| formula | symmetry | case | theory | result |
|---|---|---|---|---|
| TiSiC2 | R3m | biaxially strained by +0.75% in the (0001) plane | DFT (PBEsol) | isotropic shear modulus μ (Hill approximation) 68.20 GPa; Young's modulus E in the Hill approximation 181.8 GPa; C11 335.8 GPa; C12 104.1 GPa; C13 98.96 GPa |
| inverse perovskite Sr3NSb | - | - | DFT (PBEsol) | isotropic shear modulus μ (Hill approximation) 41.20 GPa; Young's modulus E in the Hill approximation 97.13 GPa; C11 110.2 GPa; C12 20.47 GPa; C44 38.94 GPa |
| AgAl3 | Pm-3m | - | PET-OMAD-S (machine-learned potential) | isotropic shear modulus μ (Hill approximation) 33.16 GPa; Young's modulus E in the Hill approximation 88.70 GPa; C11 127.9 GPa; C12 72.44 GPa; C44 37.37 GPa; ν (Hill average) 0.337 |
| Al2CGe | P63/mmc | - | r2SCAN meta-GGA | isotropic shear modulus μ (Hill approximation) 74.86 GPa; Young's modulus E in the Hill approximation 188.4 GPa; C11 292.6 GPa; C12 95.54 GPa; C13 15.79 GPa; C33 331.7 GPa |
| antiperovskite K3BrO | - | - | DFT (PBEsol) | isotropic shear modulus μ (Hill approximation) 14.03 GPa; Young's modulus E in the Hill approximation 34.68 GPa; C11 49.20 GPa; C12 8.18 GPa; C44 10.84 GPa |
| Cu2AlGaSe4 | I-4 | - | DFT (PBEsol) | isotropic shear modulus μ (Hill approximation) 30.11 GPa; Young's modulus E in the Hill approximation 79.26 GPa; highest zone-center phonon frequency of the computed cell 342.7 cm^-1; ΔE_mix vs. I-42d CuGaSe2 and I-42d CuAlSe2 1.227 meV per atom; ν (Hill average) 0.316; v_L (polycrystal) 4.631 km s⁻¹ |
| Pb2SnS2Se | I4/mmm | - | PET-OMat-S (machine-learned potential) | isotropic shear modulus μ (Hill approximation) 23.19 GPa; Young's modulus E in the Hill approximation 60.04 GPa; C11 79.63 GPa; C12 51.85 GPa; C13 14.04 GPa; C33 119.1 GPa |
| perovskite-type YRh3B | Pm-3m | - | PET-OMAD-S (machine-learned potential) | isotropic shear modulus μ (Hill approximation) 84.54 GPa; Young's modulus E in the Hill approximation 220.4 GPa; C11 337.6 GPa; C12 112.1 GPa; C44 69.63 GPa; ν (Hill average) 0.304 |